Calculated properties

Calculations on MgCdZn4O6 (Cm, No. 8) with DFT-PBE yield a mean separation ⟨d⟩ between magnesium and its 4 closest neighbors of 1.987 angstrom and a mean separation ⟨d⟩ between cadmium and its 4 closest neighbors of 2.188 angstrom. With DFT (LDA), we obtain for Mg3Hg2S2Te3 (Cm) a mean separation ⟨d⟩ between magnesium and its 4 closest neighbors of 2.641 angstrom. With DFT (r2SCAN), we obtain for Mg2GeSiN4 (P21, No. 4) a mean separation ⟨d⟩ between magnesium and its 4 closest neighbors of 2.086 angstrom. Calculations on Na2MgSiO4 (Pc) with DFT (r2SCAN) yield a mean separation ⟨d⟩ between magnesium and its 4 closest neighbors of 1.944 angstrom. With DFT (r2SCAN), we obtain for MgZn3Cl8 (P1, No. 1) a mean separation ⟨d⟩ between magnesium and its 4 closest neighbors of 2.346 angstrom. Calculations on Mg2Cd6S3Se5 (Cm) with DFT-PBE yield a mean separation ⟨d⟩ between magnesium and its 4 closest neighbors of 2.568 angstrom. Calculations on Mg3ZnO4 (Amm2) with DFT-PBE yield a mean separation ⟨d⟩ between magnesium and its 4 closest neighbors of 1.989 angstrom. With DFT-PBE, we obtain for Mg3ZnS3Te (Amm2, No. 38) a mean separation ⟨d⟩ between magnesium and its 4 closest neighbors of 2.538 angstrom.